First-principles data

K3NaCu2As2 (space group Pm)
functional: HSE06
average bond length from Na to its 15 closest atoms: 3.608 Å
average bond length from K to its 15 closest atoms: 3.623 Å